{"compound": "pristine Ru(0001)", "system": "reaction HfCl4 → HfCl3* + Cl* at a full inhibitor layer of ethanol (bound by EtOH → C2H5O* + ½ H2; 5.7 per nm²), less one molecule per cell,, 1.57 nm² cell", "method": "r2SCAN+rVV10", "remark": "not checked against measurements; the inhibitors move aside, over an unknown barrier", "energy of the adsorbed products relative to the separated reactants [eV]": -3.28}
{"compound": "Mo(110) with 8.0 F per nm² on its terrace", "system": "etch step *MoOF + *F → MoOF2(g) (the Mo is an adatom, and takes F from the terrace), 1.12 nm² cell", "method": "r2SCAN+rVV10", "remark": "not checked against measurements; other bonds change too; the open-shell product is less sure", "overall reaction energy to the desorbed products [eV]": 4.65, "energy change on desorption of the gaseous product [eV]": 4.03, "E_des (from the most stable adsorbed form found) [eV]": 4.18}